Computed values

LuNi2Si2 in I4/mmm, no. 139, -1% biaxial strain parallel to (001)
functional: DFT (PBEsol)
density of states within about 0.2 eV of the Fermi energy: 0.633 states/eV per atom
energy relative to the unstrained structure: 1.957 meV per atom
average in-plane stress (σ_xx + σ_yy)/2 (tensile > 0): -2.090 GPa

δ-niobium(III) nitride
functional: WC
density of states within about 0.2 eV of the Fermi energy: 0.441 states/eV per atom
average band velocity magnitude at E_F: 8.713 10⁵ m/s

VCr2MoN4 in Pmm2, no. 25
functional: DFT (PBEsol)
density of states within about 0.2 eV of the Fermi energy: 0.522 states/eV per atom

fcc elemental tin, uniaxial [111] strain of +2.4%, laterally clamped
functional: DFT-LDA
density of states within about 0.2 eV of the Fermi energy: 0.517 states/eV per atom
average band velocity magnitude at E_F: 15.36 10⁵ m/s
σ (uniaxial, tension positive): 0.944 GPa